Simulation summary

Calculations on tetragonal Ca₃Al₂O₆ [I4/mmm] with r2SCAN+rVV10 yield a κL along the highest-κ direction at 300 K (r2SCAN, BTE) of 9.18 W/(m K). With r²SCAN, we obtain for orthorhombic MnFe₅ [Cmmm] a total magnetic moment per atom of 2.83 μ_B/atom.